Calculated properties

At the PBE level, a (010)-oriented surface of ordered Hf0.25Zr0.75O2 in Immm (thickness t = 10.4 Å) shows an electron affinity of 4.35 eV. According to HSE06@PBE, a (010)-oriented surface of ordered Sn0.5Ge0.5Te in Cm (thickness t = 6.4 Å) has an electron affinity of 4.05 eV. According to revPBE, a (11-20)-oriented surface of K2PtSi2 in P-3m1 (thickness t = 5.7 Å) has an electron affinity of 2.42 eV. According to LDA, a (100)-oriented surface of ordered ZnS0.6Se0.4 in C2 (thickness t = 17.3 Å) has an electron affinity of 4.50 eV. At the revPBE level, a (11-20)-oriented surface of ordered Hg0.5Zn0.5Te in R3m (thickness t = 4.5 Å) shows an electron affinity of 3.30 eV. At the PBE+D3(BJ) level, a (001)-oriented surface of MgSiO3 in C2/m (thickness t = 11.1 Å) shows an electron affinity of 3.51 eV. At the PBE level, a (11-20)-oriented surface of InAl2P3 in P3m1 (thickness t = 4.0 Å) shows an electron affinity of 3.56 eV. At the PBE+D3(BJ) level, a sheet of Zr2Se3S in Cm (1 layer) shows an electron affinity of 5.23 eV.